Calculated properties

## Mg at the Σ3 (112)[1-10] symmetric tilt grain boundary in fcc Al, substituting for Al 3.1 Å from the boundary plane, one solute atom per 0.78 nm²
r2SCAN results
remark: this method missed its lab check
segregation energy relative to a substitutional site in bulk Al (negative = favorable segregation): -0.03 eV